DFT results

Task: estimate the one-shot HSE06 on r²SCAN+rVV10 orbitals and geometries result for a polar o-phase (Pca21) ZrO2 (010) film with 6 layers of metal ions and vacuum on both sides (polar axis [001], bare (2×1) slab, 2 Gd on Zr sites and 1 oxygen vacancy per 54 Å², dopants in the 2nd cation layer) (remark: not checked against measurements; the doped film is only metastable).
Answer: solution energy E_sol referenced to C-type Gd2O3 and monoclinic ZrO2 0.008 eV per Gd

Task: estimate the DFT-r2SCAN result for an O atom (bonded to 1 In and 2 Ga; 2.82 Å from the defect) at interstitial H (charge +1; as a hydroxyl; nearest metals Ga at 2.4 Å, In at 2.8 Å, Ga at 2.8 Å, In at 3.0 Å and Ga at 3.1 Å) in amorphous ternary oxide containing indium and gallium in a mole ratio of 1 to 2 (remark: not checked against measurements; a learned potential made the glass; without the cell's charged background, about 0.2 eV higher per unit of positive charge; with the core hole its sign may differ).
Answer: initial-state contribution to the O 1s binding energy shift from the average over O atoms in the defect-free film -0.06 eV and ΔEB(O 1s, initial state) with respect to the same site in the defect-free cell 0.10 eV

Q: What does LAK on r²SCAN geometries give for an O atom (bonded to 4 In; 3.05 Å from the defect) at an O vacancy with one H 2.3 Å away (charge -1; as H on metal; the missing O was bonded to 3 In; the metals nearest to the vacant site are In at 1.3 Å, In at 2.0 Å, In at 2.5 Å, In at 3.7 Å and In at 3.8 Å) in amorphous In-Ga oxide (In:Ga = 3:1) (remark: such values missed their lab check; a learned potential made the glass; the structure isn't a minimum in HSE06; it may ionize in a larger cell; metals trap two of the electrons, and in HSE06 such forms are almost never as stable as charge +1)?
A: The NQCC C_Q for ¹⁷O is 2.56 MHz.

Q: What does LAK on r²SCAN geometries give for an O atom (bonded to 3 Ga at 1.86 to 1.94 Å) in amorphous In-Ga-Zn-O (In:Ga:Zn = 1:2:1) (quenched, defect-free, sample ID 8) (remark: such values missed their lab check; a learned potential made the glass)?
A: The NQCC C_Q for ¹⁷O is 4.20 MHz.

Q: What does RPBE give for In diffusion along the coincidence interface of Rh(111) with O-terminated α-quartz SiO2(0001) (13:4 coincidence cell, rotation angle 13.9°, SiO2 strained by -1.5% and -1.5%) (remark: the same calculation in r2SCAN missed its lab check; an idealized interface)?
A: The Em(In_Rh–V_Rh) along [-101] is 2.54 eV and the Em(In_Rh–V_Rh) along [1-21] is 2.54 eV.

Task: estimate the r²SCAN on r²SCAN+rVV10 geometries result for an F atom (bonded to C, and to Mg of the surface; F-C 1.52 Å, F-surface Mg 2.08 Å) of intact adsorbed hexafluorobutadiene on clean (100) surface of MgO (coverage = 0.71/nm2) (remark: at best metastable, as a reacted form is lower).
Answer: F Bader charge (ground state) -0.67 e, Bader charge of F with the core hole (hole charge included) 0.01 e and core-hole-induced increase in the adsorbate's Bader electron count (overestimates CT) 0.14

Task: estimate the HSE06 ΔSCF on r²SCAN+rVV10 geometries result for an O atom (bonded to H and C; donating an H bond to O) of intact adsorbed acetic acid on hydroxylated hexagonal La2O3(0001), with 10.0 OH per nm² (coverage 0.83 per nm²) (remark: its lab check passed, but had no case like this; one of several forms of this termination; the surface is metastable, as it has a lower form; at best metastable, as a reacted form is lower; a bond of the surface opens; a little less sure, as it converged slowly).
Answer: O 1s core ionization energy (relative to the vacuum level of the surface with no adsorbate, calibrated using one experimental peak) 535.64 eV

Q: What does ωB97X-D3(BJ) give for the gas-phase abstraction Rh(EtCp)(chd) + F → Rh(cyclo[CH2CHCHCHCHCH])(EtCp) + HF (chd: 1,3-cyclohexadiene)?
A: The entropy of reaction at 298 K and 1 bar is 27.0 J/(mol K) and the ΔZPE of reaction is -10.9 kJ/mol.

Task: estimate the rev-vdW-DF2//r²SCAN+rVV10 result for the reaction HCl(g) → HCl(surface, split or whole) on NH2-functionalized reconstructed α-cristobalite SiO2(101) after adsorbing 0.6 HCl per square nanometre (A = 1.63 nm² per surface cell) (remark: not checked against measurements; the surface is metastable, as it has a lower form).
Answer: average reaction energy from zero to this coverage -0.63 eV

Q: What does PBE0-D3(BJ)//ωB97X-D3(BJ) give for the gas-phase dissociative electron attachment e⁻ + SeMe(tBu) → SeMe⁻ + tBu (remark: not checked against measurements)?
A: The thermodynamic threshold energy at 0 K is 0.71 eV.

Q: What does DFT-PBEsol give for one adsorbed H atom on an W(211) substrate (remark: the same calculation in r2SCAN+rVV10 missed its lab check on barriers)?
A: The ΔE_hop, easy direction is 0.591 eV and the Ed (hopping, second easiest direction) is 0.713 eV.

Task: estimate the PBEsol on rescaled r²SCAN geometries result for a free-standing 1.35 nm diameter [110] nanowire of cobalt monosilicide (P2_13) (longitudinal transport at 300 K, one 84-atom Co42Si42 unit per period) (remark: not checked against measurements).
Answer: ballistic conductance Gb 1.84 G₀, ballistic electrical conductance divided by cross-section area 0.100 ×10¹⁵ S/m², (G_bal/A)/(G_bal/A)_bulk 1.31, fraction of bulk conductivity at the same constant scattering time 0.435 and majority-spin ballistic conductance fraction G_maj/(G_maj + G_min) 47 %